Simulation summary

gaseous bis(1-dimethylamino-2-methyl-2-propoxo)germanium (Ge(dmamp)2), C atom (bonded to O and 3 C; C-O 1.41 Å, C-C 1.53 to 1.54 Å), isolated molecule by HSE06 ΔSCF on r2SCAN+rVV10 geometries → core-level C 1s binding energy (from the vacuum level, calibrated to one measured line) 291.38 eV, core-level C 1s binding-energy shift (relative to C bonded to 4 H in gaseous CH4) 0.54 eV
amorphous SiBCN (hydrogen content 8 at.%, cell composition Si<sub>28</sub>B<sub>24</sub>N<sub>54</sub>C<sub>8</sub>H<sub>10</sub>), one triplet O2 molecule, at one cell's lowest site, centred 2.82 Å from the nearest atom of the undisturbed glass, closest contact O to H 2.57 Å, at rest by r2SCAN+rVV10 (remark: the glass is a bond-switching model; the search can miss sites where the gas takes an electron or reacts) → harmonic wavenumber of the guest with the glass held still (highest mode) 1620 cm-1, harmonic wavenumber of the guest with the glass held still (2nd highest mode) 70 cm-1, harmonic wavenumber of the guest with the glass held still (3rd highest mode) 50 cm-1, harmonic wavenumber of the guest with the glass held still (4th highest mode) 40 cm-1